First-principles data

1. InBi3Te4 (Pm): Meep, on r2SCAN+rVV10 ER of the wire-grid polarizer (WGP) at 193 nm 13.4 dB, WGP transmittance at 193 nm 24 %
2. V3Ta2Si (P6_3/mmc): Meep, on r2SCAN ER of the wire-grid polarizer (WGP) at 193 nm 18.8 dB, WGP transmittance at 193 nm 33 %
3. Zn2La5O2 (Ima2): Meep, on r2SCAN+rVV10 ER of the wire-grid polarizer (WGP) at 193 nm 11.7 dB, WGP transmittance at 193 nm 24 %
4. Ca3SrSi2 (P2_1/m): Meep, on r2SCAN with the gap of HSE06 ER of the wire-grid polarizer (WGP) at 193 nm 10.5 dB, WGP transmittance at 193 nm 23 %
5. Ni2SrAs2 (I4/mmm): Meep, on r2SCAN ER of the wire-grid polarizer (WGP) at 193 nm 24.1 dB, WGP transmittance at 193 nm 28 %
6. Hf4CuN3 (R-3m): Meep, on r2SCAN+rVV10 ER of the wire-grid polarizer (WGP) at 193 nm 30.3 dB, WGP transmittance at 193 nm 27 %
7. Mo3Si4 (I4/mmm), gap: HSE06, wavelength: 193, period: 100, width: 30, height: 150: an index that was given by hand (remark: with an index that was given by hand) ER of the wire-grid polarizer (WGP) at 193 nm 20.9 dB, WGP transmittance at 193 nm 32 %, n_film(193 nm) 1.70, film extinction coefficient at 193 nm 2.36
8. Sc7Cl12 (R-3): Meep, on r2SCAN with the gap of HSE06 ER of the wire-grid polarizer (WGP) at 193 nm 12.6 dB, WGP transmittance at 193 nm 49 %
9. B2 RhMg: Meep, on r2SCAN ER of the wire-grid polarizer (WGP) at 193 nm 6.9 dB, WGP transmittance at 193 nm 20 %
10. PdCuF4 (P2_1/c): Meep, on r2SCAN with the gap of HSE06 ER of the wire-grid polarizer (WGP) at 193 nm 2.5 dB, WGP transmittance at 193 nm 71 %
11. AuCa2N (Cmcm): Meep, on r2SCAN ER of the wire-grid polarizer (WGP) at 193 nm 10.5 dB, WGP transmittance at 193 nm 24 %
12. SrBa4O5 (R-3m): Meep, on r2SCAN with the gap of HSE06 ER of the wire-grid polarizer (WGP) at 193 nm 11.6 dB, WGP transmittance at 193 nm 51 %
13. CuCaN (P4_2/mmc): Meep, on r2SCAN+rVV10 with the gap of HSE06 ER of the wire-grid polarizer (WGP) at 193 nm 16.7 dB, WGP transmittance at 193 nm 26 %
14. Rb3GdBr6 (C2): Meep, on r2SCAN with the gap of HSE06 ER of the wire-grid polarizer (WGP) at 193 nm 0.1 dB, WGP transmittance at 193 nm 95 %
15. LaAuCd (P-62m), gap: HSE06, wavelength: 193, period: 100, width: 30, height: 150: Meep, on PBEsol ER of the wire-grid polarizer (WGP) at 193 nm 14.6 dB, WGP transmittance at 193 nm 27 %
16. YIn2Sn (P4/mmm): Meep, on r2SCAN+rVV10 ER of the wire-grid polarizer (WGP) at 193 nm 9.2 dB, WGP transmittance at 193 nm 28 %
17. LaCu2In2 (C2/m): Meep, on r2SCAN+rVV10 ER of the wire-grid polarizer (WGP) at 193 nm 11.2 dB, WGP transmittance at 193 nm 26 %
18. L21 FeCo2Ge: Meep, on r2SCAN ER of the wire-grid polarizer (WGP) at 193 nm 26.8 dB, WGP transmittance at 193 nm 29 %
19. SnCaLi (P-6m2): Meep, on r2SCAN ER of the wire-grid polarizer (WGP) at 193 nm 6.5 dB, WGP transmittance at 193 nm 23 %
20. FeHoC2 (Amm2): Meep, on r2SCAN ER of the wire-grid polarizer (WGP) at 193 nm 26.1 dB, WGP transmittance at 193 nm 28 %
21. NbAl11La6O28 (C2): Meep, on r2SCAN with the gap of HSE06 ER of the wire-grid polarizer (WGP) at 193 nm 6.3 dB, WGP transmittance at 193 nm 67 %
22. Nb2Cu3O8 (P-1): Meep, on r2SCAN with the gap of HSE06 ER of the wire-grid polarizer (WGP) at 193 nm 37.7 dB, WGP transmittance at 193 nm 21 %
23. BaSnSb2 (Pnma): Meep, on r2SCAN+rVV10 ER of the wire-grid polarizer (WGP) at 193 nm 8.8 dB, WGP transmittance at 193 nm 26 %
24. Cu2La4O (I4/mmm): Meep, on r2SCAN ER of the wire-grid polarizer (WGP) at 193 nm 11.7 dB, WGP transmittance at 193 nm 24 %
25. Cr2CuSe4 (Fd-3m): Meep, on r2SCAN ER of the wire-grid polarizer (WGP) at 193 nm 22.4 dB, WGP transmittance at 193 nm 28 %
26. GaY2 (Pnma): Meep, on r2SCAN+rVV10 ER of the wire-grid polarizer (WGP) at 193 nm 17.5 dB, WGP transmittance at 193 nm 28 %
27. Nd6IrO12 (R-3): Meep, on r2SCAN with the gap of HSE06 ER of the wire-grid polarizer (WGP) at 193 nm 19.8 dB, WGP transmittance at 193 nm 29 %
28. BiSnGa (I4mm): Meep, on r2SCAN+rVV10 ER of the wire-grid polarizer (WGP) at 193 nm 3.4 dB, WGP transmittance at 193 nm 28 %
29. CrVO4-type VPO4: Meep, on r2SCAN+U with the gap of HSE06 ER of the wire-grid polarizer (WGP) at 193 nm 7.5 dB, WGP transmittance at 193 nm 62 %
30. Nd2S3O12 (C2/c): Meep, on r2SCAN with the gap of HSE06 ER of the wire-grid polarizer (WGP) at 193 nm 0.0 dB, WGP transmittance at 193 nm 96 %
31. Bi2In5Te (Cm): Meep, on r2SCAN+rVV10 ER of the wire-grid polarizer (WGP) at 193 nm 7.1 dB, WGP transmittance at 193 nm 26 %
32. pyrochlore Mn2Y2O7, gap: G0W0, wavelength: 193, period: 100, width: 30, height: 150: Meep, on r2SCAN with the gap of VASP's G0W0@r2SCAN ER of the wire-grid polarizer (WGP) at 193 nm 23.5 dB, WGP transmittance at 193 nm 28 %